DFT results

Q: What does DFT-r2SCAN give for ordered Ba₀.₆₂₅Sr₀.₂₅Ca₀.₁₂₅ (space group Pmc2₁)?
A: The D(E_F) is 1.03 per eV per atom.

Task: estimate the DFT-r2SCAN result for La₃GaO (space group P4/mmm).
Answer: CIE L* 83, CIELAB a* (+ red, − green) 1, CIELAB b* (+ yellow, − blue) 3 and colour coordinate C* (CIELAB) 3

Task: estimate the DFT-r2SCAN result for Ru₂ZnGa₂ (space group P4/mbm).
Answer: ε′(633 nm) 0.97 and Im(ε) at 633 nm 18

Q: What does r2SCAN+U give for vanadomalayaite (CaVSiO₅)?
A: The mean Bader basin volume V_Bader of Ca is 11.7 Å³, the mean Bader basin volume V_Bader of V is 6.8 Å³, the mean Bader basin volume V_Bader of Si is 2.8 Å³ and the mean Bader basin volume V_Bader of O is 13.7 Å³.